First-principles data

silanol-terminated SiO2(101) in the α-cristobalite structure, α_OH = 4.9 OH/nm² (single silanols only), reaction O-H* + SiH(NMe2)3 → O-SiH(NMe2)2* + HNMe2 (first ligand exchange), 1.63 nm² cell by RPBE//r2SCAN+rVV10 (remark: not checked against measurements) => E_ads before reaction (negative = bound) 0.28 eV, reaction energy ΔE, separated reactants → separated products -0.60 eV, reaction energy at the most stable site found, from separated reactants to separated products -0.63 eV, reaction energy from separated reactants to adsorbed products, before desorption -0.12 eV, product desorption energy -0.48 eV
fluorine-terminated silicon (111) with one Si-F bond per top-layer atom, etch step (*Si)3SiF + MeOH(g) → (*Si)3Si(OCH3) + HF(g) (MeOH replacing F), 1.15 nm² cell by r2SCAN+rVV10 (remark: not checked against measurements) => adsorption energy E_ads before reaction (negative = exothermic) -0.40 eV, overall reaction energy (isolated reactants to isolated products) 0.10 eV, reaction energy from separated reactants to adsorbed products -0.19 eV, desorption energy of the gas-phase product 0.29 eV
Si0.5Ge0.5(100), with OH on each dimer's Si and H on its Ge, on alternate sides of the row, reaction O-H* + SiMe3(NMe2) → O-SiMe3* + HNMe2 (first ligand exchange), 1.22 nm² cell by HSE06-D3(BJ)//r2SCAN+rVV10 (remark: not checked against measurements; one random arrangement of the alloy) => E_ads before reaction (negative = bound) -0.87 eV, reaction energy ΔE, separated reactants → separated products -1.10 eV, reaction energy at the most stable site found, from separated reactants to separated products -1.17 eV, reaction energy from separated reactants to adsorbed products, before desorption -1.45 eV, product desorption energy 0.35 eV
Ge(110) surface with its remaining dangling bonds terminated by H, reaction SiH3CH3(g) → SiH3* + CH3* (dissociative adsorption) at two bonded surface atoms (bare Ge and bare Ge), 1.36 nm² cell by r2SCAN+rVV10 (remark: not checked against measurements) => E_ads before reaction (negative = bound) -0.42 eV, reaction energy from separated reactants to product -1.51 eV
otherwise hydrogen-terminated 4H-SiC(0001) surface with steps one bilayer high, reaction SiCl2(g) → SiCl2* (addition to dangling bonds; one Si atom bonds to the bare site) at a bare C atom at a step's edge, a neighbouring C bears H, 2.62 nm² cell by r2SCAN+rVV10 (remark: not checked against measurements) => E_ads before reaction (negative = bound) -0.36 eV, reaction energy from separated reactants to product -1.79 eV